Computed values

We ran r²SCAN on HSE06 geometries on the Si-Hf pair (Si_Al–Hf_Al) in wurtzite AlN (P63mc, no. 186) (charge -1, spin 1/2, about Cs symmetry, nucleus: Hf with 5 N at 2.00 to 2.93 Å and 1 Si at 2.58 Å, part of the defect and with the most spin) (remark: hardly checked against measurements for such a metal; the orbital term is left out, and may be large; the isotropic part lacks core polarization) and found that its isotropic ¹⁷⁷Hf hyperfine coupling a is -7.46 MHz and its axial ¹⁷⁷Hf hyperfine coupling b (A∥ = a + 2b) is -7.49 MHz.